Calculated properties

crystal, space group, case, functional, remark, result
wurtzite AlN, P63mc, "Zr on Al's site next to interstitial N, charge -1, spin 1/2, about C1 symmetry, nucleus: N with 4 Al at 1.82 to 1.96 Å, 4.5 Å from the atom with the most spin", r2SCAN on HSE06 geometries, this charge is never the stable one; in a test radical the isotropic part was over 25% off the all-electron value, isotropic hyperfine parameter A_iso of ¹⁴N 17.1 MHz; ¹⁴N dipolar HFCC A_dip (A∥ = A_iso + 2A_dip) 3.31 MHz
monoclinic gallia, -, "substitutional S on the O site (S_O), charge +1, spin 1/2, on the O site with 3 Ga at a mean 1.91 Å, about C1 symmetry, nucleus: Ga with 3 O at 1.80 to 1.83 Å and 1 S at 2.22 Å, 2.22 Å from the atom with the most spin", r2SCAN on HSE06 geometries, this charge is never the stable one, ⁶⁹Ga quadrupolar coupling constant CQ 28.1 MHz; atomic spin population (Voronoi partitioning) -0.002 electrons
reaction Rh(Me-amd)(CO)2* → Rh(CO)2* + Me-amd* on Rh(111) precovered with 10.2 Si per nm², -, "1.57 nm² cell, Me-amd: N,N'-dimethylacetamidinate", rev-vdW-DF2, this method missed its lab check on clean surfaces' barriers; the surface itself rearranges; it binds differently on the clean surface, "TS energy shift, covered minus clean surface, gas-referenced -0.08 eV"
Ni(111) with 1.2 Br/nm² on the terrace, -, "etch step *Ni + *Br → NiBr(g) (the Ni is an adatom, and takes Br from the terrace), simulation cell with a 0.83 nm² cross-section parallel to the surface", r2SCAN+rVV10, not checked against measurements; the open-shell product is less sure, overall barrier including desorption (largest rise from any state to a later one) 3.69 eV
cubic yttrium(III) oxide, -, "complex of substitutional Hf on the Y site and substitutional Ca on the Y site (Hf_Y–Ca_Y), charge +1, spin 1/2, on the Y site with 6 O at a mean 2.28 Å and the Y site with 6 O at a mean 2.28 Å, about C1 symmetry, nucleus: Ca with 6 O at 2.34 to 2.51 Å, part of the defect, 2.51 Å from the atom with the most spin", DD-PBE0 on HSE06 geometries, -, ⁴³Ca nuclear quadrupole coupling constant -5.21 MHz; atomic spin population (Voronoi partitioning) 0.000 electrons
ordered ZnSe0.25S0.75, P-43m, "substitutional Mg on the Zn site (Mg_Zn), ordered alloy", DD-RSH-CAM, -, only stable charge state 0.00 e
amorphous-phase ZnSnO3, -, "reaction Zn-O + HF → Zn-F + H-O of one molecule with one Zn-O bond, at one representative 2.09 Å Zn–O bond, attacked Zn coordinated by 5 O, leaving O by 2 Sn and 1 Zn at 97° and 122° to that bond", PBE0-D3(BJ) on r2SCAN+rVV10 geometries, the same calculation in r2SCAN+rVV10 missed its lab check on reaction energies; a learned potential made the glass; other bonds change too; the search is unsure in glasses with a metal; the molecule falls apart with no barrier; the attacked bond doesn't fully break; includes a lasting rearrangement of the glass, "energy change on reaction, starting from the free gas and the gas-free glass (negative when favoured) 0.40 eV"
Ni3Si, Pm-3m, "Ru migration by the vacancy mechanism, on Ni's site, paired with a vacancy of Ni", optB86b-vdW on r2SCAN geometries, not checked against measurements; an upper bound; activation energies built on it missed their lab check, "migration barrier in all three dimensions 1.13 eV; E_saddle,max (solute hops) − E_min (solute–vacancy pair) 1.03 eV"
"free-OH-terminated a-SiO2, reconstructed, then dosed with HCl at 0.7 nm⁻²", -, "recoil ejection of Cl from the surface, single recoil event of 6.906 eV, Cl knocked outward at 0° to the surface normal, starting 0.33 Å below the highest atom, 1 Cl-Si bond to the substrate, 1.45 nm² supercell at 0 K", r2SCAN molecular dynamics, a learned potential made the glass, magnetization integrated over the atomic spheres of the Cl at 104.74 fs 0.54 Bohr magnetons
gaseous GaMe2(CH2SiMe3), -, name: dimethyl(trimethylsilylmethyl)gallium, binary-encounter-Bethe (BEB) theory on G0W0 levels//ωB97X-D3(BJ), not checked against measurements, electron energy at which the ionization cross section peaks 70 eV
"C(100)-(2×1):H diamond, singly H-terminated dimer atoms", -, "etch step H2O2(g) → H2O (near the surface, with no covalent bond to it) + O (on a further C and a further H), with the surface's C-H parted (the first reaction of H2O2 near the C-C dimer bond of (*C)2(*CH)CH), simulation cell with a 1.01 nm² cross-section parallel to the surface", transition-state theory on rev-vdW-DF2//r2SCAN+rVV10, r2SCAN+rVV10 missed its lab check on barriers; another bond may react more easily; its electronic state is in doubt, log10 of the reaction rate per free site (s⁻¹) from the gas at 1 Torr and 25 °C -14.4; log10 of the reaction rate per free site (s⁻¹) from the gas at 1 Torr and 250 °C -6.7; log10 of the reaction rate per free site (s⁻¹) from the gas at 1 Torr and 600 °C -2.4; log10 of the first-order rate constant in s⁻¹ for reaction of the adsorbed reactant at 25 °C -6.9
"metal–insulator–metal stack of o-Hf0.5Zr0.5O2 and two W(001) contacts, enriched in oxygen by 6.0 atoms per nm²", -, "O atom (bonded to 1 Zr at 2.12 Å, 2 W at 2.15 to 2.17 Å and 1 La at 2.53 Å; bonded to the added La; 1.5 Å outside the electrode's outer plane that the polarization points towards) at La on Zr's site (2.7 Å into the orthorhombic Hf0.5Zr0.5O2 from the electrode's outer plane that the polarization points towards) in a stack", r2SCAN, "one small model of the interface; the stack has a lower, rebuilt form; includes a wider rearrangement of the stack", O Bader charge (ground state) -1.31 e